{"compound": "CaNb₂S₆", "space_group": "Pbcn, No. 60", "method": "r²SCAN", "volume [Å³/atom]": 22.1}
{"compound": "Be3WN4", "space_group": "Pmn21", "method": "r²SCAN", "bulk modulus [GPa]": 192}
{"compound": "Os₂Si", "space_group": "C2/m, No. 12", "method": "r²SCAN", "volume [Å³/atom]": 13.3}
{"compound": "TaCo₆Ni", "space_group": "P4/mmm, No. 123", "system": "(112) surface plane", "method": "r²SCAN", "work function [eV]": 4.92}
{"compound": "BeMn₄SiB₄PoO₁₂", "space_group": "I-4, No. 82", "method": "r2SCAN+U", "magnetic moment [μB/atom]": 0.00}
{"compound": "LiNi₂IrO₆", "space_group": "R3, No. 146", "method": "r²SCAN", "formation energy [eV/atom]": -1.16}
{"compound": "TiRu₃B₂", "space_group": "Pnma, No. 62", "method": "r²SCAN", "magnetic moment [μB/atom]": 0.00}
{"compound": "RuB₃", "space_group": "Pmmn, No. 59", "method": "r²SCAN", "calculated band gap [eV]": 0.00}
{"compound": "Cs₂PbSn", "space_group": "Ibca, No. 73", "method": "r2SCAN+rVV10", "magnetic moment [μB/atom]": 0.00}
{"compound": "V₂CuSn", "space_group": "C2/m, No. 12", "method": "r²SCAN", "magnetic moment [μB/atom]": 0.00}
{"compound": "Fe₂O(SO₄)₂·8H₂O", "space_group": "P-1, No. 2", "method": "r2SCAN+U+rVV10", "bulk modulus [GPa]": 18}
{"compound": "CuMnGaO₄", "space_group": "Imma, No. 74", "method": "r2SCAN+rVV10", "largest atomic moment [μB]": 2.77, "magnetisation [T]": 0.49, "lead of parallel spins over the best other order [meV per magnetic atom]": 1.3}